First-principles data

* AgAsO2 (C2, no. 5): PW91 calculated minimum direct band gap 2.434 eV
* Cd2STe (P3m1, no. 156): DFT (PBE) (remark: doubtful: the gap is so narrow that the bands may be crossed or inverted) calculated minimum direct band gap 0.045 eV
* In2SbP (P-4m2, no. 115): PBE0 calculated minimum direct band gap 0.848 eV
* germanium monosulfide, two-dimensional (2D) nanosheet: HSE06@PBE calculated minimum direct band gap 2.607 eV